According to PET-OMat-S (machine-learned potential), orthorhombic NiPd3Fe3Mn (Pmm2, no. 25) (8 GPa) has a volume of 12.0 Å³/atom.

According to PBEsol, rhombohedral Ag6SbPS6 (R3, no. 146) has a volume of 20.8 Å³/atom.

At the r2SCAN level, tetragonal Ag4Ge (P4/nbm, no. 125) (remark: doubtful: two programs disagree under PBEsol) shows a volume of 18.2 Å³/atom.

According to PBEsol, In3Al2BSb6 (P3m1) has a volume of 30.0 Å³/atom.